Computed values

crystal & case & method & remark & quadrupole coupling C_Q of ¹¹⁵In [MHz] & field-gradient asymmetry η \\
\hline
a-InGaZnO₄ cooled at a rate of 270 × 10¹² K/s & In atom (bonded to 5 O; 3.47 Å from the defect) at an O vacancy holding one H (charge +1; as H on metal; the missing O was bonded to 2 In and 2 Zn; nearest metals Zn at 2.0 Å, Zn at 2.0 Å, In at 2.1 Å, Zn at 3.2 Å and Ga at 3.3 Å) & r2SCAN & such values missed their lab check, which had only other elements; a learned potential made the glass; includes a lasting rearrangement of the glass & -262 & 0.27 \\
amorphous phase of In-Ga-Zn-O with 3:1:1 cation stoichiometry & In atom (bonded to 6 O; 3.84 Å from the defect) at an O vacancy (charge 0; the missing O was bonded to 3 In and 1 Ga; nearest metals In at 1.7 Å, Ga at 1.7 Å, In at 2.6 Å, In at 2.8 Å and In at 3.5 Å) & r2SCAN & such values missed their lab check, which had only other elements; a learned potential made the glass & -182 & 0.84 \\